DFT results

TaNbW2S5O3 in Cm, no. 8 was studied in DFT (LDA) (remark: doubtful: it includes the strain energy of another functional's geometry), where its formation energy equals -1.39 eV/atom. Experiment gives InSb (F-43m) a formation enthalpy of -30.5 kJ/mol (cubic, 298 K). Within WC, zinc-blende InSb in F-43m (remark: doubtful: it includes the strain energy of another functional's geometry) is found to have a formation energy of -0.07 eV/atom.